Simulation summary

PBEsol run on IrAuCu2 in R3m, No. 160 (remark: without LO-TO splitting) finished: top zone-centre optical mode = 255 1/cm
LDA run on CdHgZn2Te3Se in Cm, No. 8 (remark: doubtful: it includes the strain energy of another functional's geometry) finished: E_f = -0.31 eV atom⁻¹
HSE06 run on MgAgAl4 in C2/m, +2.4% biaxial strain in the (001) plane finished: density of electronic states g(E) within roughly 0.2 eV on either side of the Fermi level = 0.288 states/eV per atom, E_strain = 6.193 meV/atom, average in-plane stress (tensile positive) = 2.315 GPa
PBEsol run on YScTa in I4mm, No. 107 finished: ⟨ρλ⟩ (orientational average) = 13.89 10⁻¹⁶ Ω m², ρ_0λ within the basal plane = 13.09 10⁻¹⁶ Ω m², product of resistivity and electron mean free path along the c direction = 15.83 10⁻¹⁶ Ω m², Hill-averaged Poisson ratio = 0.312, longitudinal sound velocity v_l (polycrystalline) = 3.787 km s⁻¹, speed of sound (shear waves, polycrystal) = 1.978 km s⁻¹
r2SCAN+rVV10 run on Mg2Cd2ZnS5 in I-4m2 finished: calculated band gap = 2.39 eV
LDA run on CaRhZn in Imma finished: atomic volume = 16.9 A^3/atom
DSH run on stibnite (Sb2S3) in Pnma finished: calculated minimum direct band gap = 1.850 eV [expt.: smallest direct gap = 1.72 eV (single crystal, optical absorption)]
LAK run on GaBNP in P3m1, No. 156, -1.2% biaxial strain in the (0001) plane finished: atomic volume = 11.8 A^3/atom
WC run on V7Ru in Im-3m, No. 229 finished: density of electronic states g(E) within roughly 0.2 eV on either side of the Fermi level = 1.405 states/eV per atom
HSE06 run on Ba4O3 in P-43m, No. 215, +3.6% biaxial strain in the (111) plane, other dimensions held finished: calculated band gap = 0.35 eV
PBEsol run on cubic perovskite KTaO3, -1.2% uniaxial strain along [001] (remark: doubtful: two programs disagree under PBEsol) finished: lowest optical phonon frequency at Γ (imaginary shown as negative) = -53.23 1/cm
DD-RSH-CAM run on MnTiF6 in Fm-3m, No. 225 finished: calculated band gap = 8.40 eV